First-principles data

At the r²SCAN ΔSCF on r²SCAN+rVV10 geometries level, a surface Ir atom (bonded to 9 Ir, and to O of the adsorbate; level with the adsorbate-free surface's top heavy atom) beside reacted SOCl2 (split into OS (on Ir) and 2 × Cl (on Ir)) on adsorbate-free Ir(111) (adsorption density 0.98 nm⁻²) (remark: other products may be lower) shows a binding energy of the Ir 4f7/2 photoemission line (zero at the Fermi level, calibrated using one measured line) of 60.67 eV, an Ir 4f7/2 relative binding energy (substrate line set to zero) of -0.14 eV, an initial-state part of BE(Ir 4f7/2) − BE(substrate Ir 4f7/2) of -0.20 eV and a screening component of the substrate-referenced iridium 4f7/2 binding-energy shift of 0.06 eV.
According to optB88-vdW//rev-vdW-DF2, the reaction Ni(Me-amd)2(g) → Ni(s) + 2 CH3NCCH2(g) + 2 HCN(g) + 3 H2(g) (Me-amd: N,N'-dimethylacetamidinate) (remark: this method missed its lab check, putting depositions too far uphill) has an electronic energy change of the reaction, ΔE of 6.03 eV, a free energy change of the reaction at 200 °C, 1 bar of each gas of 0.91 eV, a free energy change of the reaction at 300 °C, 1 bar of each gas of 0.04 eV and a free energy change of the reaction at 400 °C, 1 bar of each gas of -0.84 eV.
At the r²SCAN level, a Zn atom (with a share of the trapped electrons; neighbours O at 1.96, 1.99 and 2.30 Å; nearest metal Zn at 2.42 Å; 3.77 Å from the defect) at interstitial H (charge -1; as a hydroxyl; nearest metals Zn at 2.6 Å, In at 2.7 Å, In at 2.7 Å, In at 2.8 Å and Zn at 3.0 Å) in amorphous InGaZnO_x (In/Ga/Zn molar ratio 2/1/2) (remark: a learned potential made the glass; metals trap two of the electrons, and in HSE06 such forms are almost never as stable as charge +1; includes a lasting rearrangement of the glass) shows an additional s electron count in the atom's sphere compared with its defect-free value of 0.07.
According to r²SCAN+rVV10, a (0001) slab in vacuum with 6 cation layers cleaved from bulk wurtzite AlN (space group P6_3mc) ((2×2) surface cell, NH₂⁻ on the positive face and H⁺ on the negative face, 2 of each added per 33 Å²) (remark: not checked against measurements; unsure, as the film's gap is nearly or fully closed in r2SCAN+rVV10; includes the effect of the field from its faces' net charge) has a surface excess energy per unit area relative to the parent crystal and gaseous NH₃ at 0 K, averaged over both sides of 1.439 J m⁻², a total energy referenced to the bulk P63mc wurtzite crystal and isolated NH₃ molecules (T = 0 K) of 249.5 meV per cation and an E_ads per charge pair put on the faces of the bare film by taking up NH₃ (negative if favourable) of -5.332 eV.